Calculated properties

CsNa3Ga4Sb16 [Pm] / r²SCAN+rVV10 / K0: 26 GPa
Ta5CuGe2 [I4/mcm] / DFT (r2SCAN) / ΔEf: -0.2 eV atom⁻¹
Fe8Al18Si5 [R-3], start: r²SCAN / GW (G0W0@r²SCAN) / calculated band gap: 0.4 eV
NaMgSb [P4/nmm], temperature: 900, bands: hse06, carriers: holes, doping: 19 / phonons at Γ and the response to a field (r²SCAN+rVV10) / low-frequency dielectric constant used as input to AMSET: 14.8 / effective POP energy: 21 meV